An O atom (bonded to 1 In, 1 Ga and 1 Zn; 2.58 Å from the defect) at an O vacancy (charge +2; the missing O was bonded to 1 Ga and 2 Zn; nearest metals Zn at 1.9 Å, Ga at 2.1 Å, Zn at 2.6 Å, Zn at 2.8 Å and Zn at 3.3 Å) in amorphous InGaZnO4 was studied in r²SCAN (remark: not checked against measurements; a learned potential made the glass; without the cell's charged background, about 0.2 eV higher per unit of positive charge; with the core hole its sign may differ), where its O 1s binding energy shift without final-state effects, relative to the O average in the defect-free film equals 0.03 eV and its change in the atom's initial-state O 1s binding energy on introducing the defect equals 0.27 eV.